Computed values

Within HSE06 hybrid DFT, Al3InO4 (Amm2) is found to have a formation energy from the elements of -2.22 eV per atom.
Within DFT (PBEsol), monoclinic AuSbTe (C2/c) (remark: doubtful: it relaxed to a cell whose proportions differ from the given one's by over 8%) is found to have a formation energy from the elements of -0.12 eV per atom.
Within PET-OMat-S (machine-learned potential), rhombohedral Mo2Nb3Ta3 (R-3m) is found to have a formation energy from the elements of -0.04 eV per atom.
monoclinic Mn2Cu2Rb2TeS3 (C2) was studied in DFT-LDA (remark: not the ground state; doubtful: it includes the strain energy of another functional's geometry), where its formation energy from the elements equals -0.60 eV per atom.
hexagonal Al3CuNb2 (P6_3/mmc) was studied in r2SCAN+rVV10, where its formation energy from the elements equals -0.48 eV per atom.
monoclinic Zn2Ge2Sb3As (C2) was studied in MACE-MPA-0 (machine-learned potential), where its formation energy from the elements equals -0.03 eV per atom.
hexagonal InCuLu (P-62m) was studied in AM05 (remark: doubtful: it includes the strain energy of another functional's geometry), where its formation energy from the elements equals -0.38 eV per atom.
Within SOGGA, orthorhombic PtNi3V6 (Amm2) is found to have a formation energy from the elements of -0.24 eV per atom.
tetragonal Al5NbTi2 (I4/mmm) was studied in BEEF-vdW (remark: doubtful: it includes the strain energy of another functional's geometry), where its formation energy from the elements equals -0.40 eV per atom.
Within MACE-MPA-0 (machine-learned potential), monoclinic Cu3CaSi2Ge2O12 (C2/m) is found to have a formation energy from the elements of -1.82 eV per atom.
Within r2SCAN meta-GGA, tetragonal Rh8Ru (I4/mmm) (remark: doubtful: it includes the strain energy of another functional's geometry) is found to have a formation energy from the elements of 0.00 eV per atom.
monoclinic Sc8As4S3 (C2/m) was studied in MACE-MPA-0 (machine-learned potential), where its formation energy from the elements equals -1.48 eV per atom.
Within N12, monoclinic Cd3PbS4 (Cm) is found to have a formation energy from the elements of -0.45 eV per atom.
Within PET-OMat-S (machine-learned potential), monoclinic Sn2SiSe3S (Cm) is found to have a formation energy from the elements of -0.42 eV per atom.
cubic Al4TeS3 (Pm-3m) was studied in PET-OMat-S (machine-learned potential), where its formation energy from the elements equals -0.34 eV per atom.
tetragonal Al2Ni2TaGe (I4/mmm) was studied in DFT-LDA (remark: doubtful: it includes the strain energy of another functional's geometry), where its formation energy from the elements equals -0.44 eV per atom.
Within DFT (PBEsol), Zn3S2Te (P63mc) is found to have a formation energy from the elements of -0.62 eV per atom.
Within SOGGA, In2Bi2S2SeTe3 (Imm2) (remark: doubtful: it includes the strain energy of another functional's geometry) is found to have a formation energy from the elements of -0.11 eV per atom.
tetragonal PtRh5 (P4/mmm) was studied in PET-OMAD-S (machine-learned potential), where its formation energy from the elements equals -0.01 eV per atom.
hexagonal Ga3Zn6Sr2 (P-62m) was studied in DFT (PBEsol), where its formation energy from the elements equals -0.26 eV per atom.
Within PBEsol+D3(BJ), tetragonal La2AsSb (P4/mmm) (remark: doubtful: it includes the strain energy of another functional's geometry) is found to have a formation energy from the elements of -1.28 eV per atom.
Within r2SCAN+rVV10, rhombohedral AuNi2PtSc4 (R-3m) (remark: doubtful: it includes the strain energy of another functional's geometry) is found to have a formation energy from the elements of -0.77 eV per atom.
Within HSE06 hybrid DFT, hexagonal WCoP2 (P6_3/mmc) (remark: doubtful: it includes the strain energy of another functional's geometry) is found to have a formation energy from the elements of -0.48 eV per atom.
Pt5Sn2 (P4/mmm) was studied in PET-OMat-S (machine-learned potential), where its formation energy from the elements equals -0.36 eV per atom.
Hf4Cu4Sn2Si2AsP3 (Fmm2) was studied in DFT (PBEsol), where its formation energy from the elements equals -0.56 eV per atom.
Within PET-OMat-S (machine-learned potential), trigonal Ir5Ru9 (P3m1) is found to have a formation energy from the elements of -0.01 eV per atom.
SrRh2Ga2 (P4/nmm) was studied in DFT (PBEsol), where its formation energy from the elements equals -0.65 eV per atom.
Within DFT (PBEsol), orthorhombic GaBa2Se (Cmcm) is found to have a formation energy from the elements of -1.17 eV per atom.
Within r2SCAN meta-GGA, LaScCo2GeSi (Imm2) is found to have a formation energy from the elements of -0.61 eV per atom.
Within HSE06 hybrid DFT, triclinic Cu5Pt4Ge (P-1) (remark: doubtful: it includes the strain energy of another functional's geometry) is found to have a formation energy from the elements of -0.31 eV per atom.
Within MACE-MPA-0 (machine-learned potential), orthorhombic Ba5SSe4 (Immm) is found to have a formation energy from the elements of -2.06 eV per atom.
hexagonal ZrYB4 (P6/mmm) was studied in PET-MAD-S 1.6 (machine-learned potential), where its formation energy from the elements equals -0.86 eV per atom.